Simulation summary

1. rhombohedral Hf<sub>3</sub>N<sub>4</sub>(11-20) surface (space group No. 166), 5.1 Å thick: HSE06 specific surface energy 2.56 J/m²
2. corundum-type V2O3 (space group R-3c), (10-11) surface, 7.9 Å film: vdW-DF-cx (remark: doubtful: it includes the strain energy of another functional's geometry) specific surface energy 1.65 J/m²
3. BaRh2Zn (space group R3m), (11-20) surface, 6.6 Å film: r2SCAN specific surface energy 1.19 J/m²
4. LaCu3P2 (space group C2/m), (100) surface, 19.8 Å film: HISS (remark: doubtful: it includes the strain energy of another functional's geometry) specific surface energy 1.62 J/m²
5. W2Mo8Cr (space group C2/m), (001) surface, 13.4 Å film: r2SCAN+rVV10 specific surface energy 4.10 J/m²
6. orthorhombic BaMgO<sub>2</sub>(010) surface (space group No. 62), 5.2 Å thick: HISS (remark: doubtful: it includes the strain energy of another functional's geometry) specific surface energy 1.30 J/m²
7. rhombohedral Ti<sub>2</sub>CuAl<sub>4</sub>(11-20) surface (space group No. 160), 5.6 Å thick: PBEsol specific surface energy 1.45 J/m²
8. hexagonal FrPbCO<sub>3</sub>F(11-20) surface (space group No. 187), 8.1 Å thick: r2SCAN+rVV10 (remark: doubtful: the cells may differ in a second way, such as a distortion that only some of them made, so their differences needn't come from the stated change) specific surface energy 0.36 J/m²